{"compound": "Sr2Rh4NiP3", "space_group": "P-4m2", "system": "+2% biaxial strain in the (100) plane, other dimensions held", "method": "GGA-PBEsol", "near-Fermi-level density of states (DOS, window half-width ≈ 0.2 eV) [states/eV per atom]": 0.770, "spin polarization P close to the Fermi level [%]": 0.06, "largest local magnetic moment (spin contribution) [Bohr magnetons]": 0.322, "⟨σ_∥⟩ (tension positive) [GPa]": 5.868}
{"compound": "Y2Co2CSn2", "space_group": "C2/m, monoclinic", "method": "r²SCAN", "remark": "doubtful: this method may have relaxed the cell to another structure than the given one", "near-Fermi-level density of states (DOS, window half-width ≈ 0.2 eV) [states/eV per atom]": 0.510}
{"compound": "Zn-Al compound Zn7Al", "space_group": "Fm-3m, cubic", "method": "HISS", "near-Fermi-level density of states (DOS, window half-width ≈ 0.2 eV) [states/eV per atom]": 0.295}
{"compound": "platinum gallium germanide (Pt6GaGe)", "space_group": "I-42m, tetragonal", "system": "-1.6% (001) biaxial strain", "method": "r2SCAN+SOC", "near-Fermi-level density of states (DOS, window half-width ≈ 0.2 eV) [states/eV per atom]": 0.578}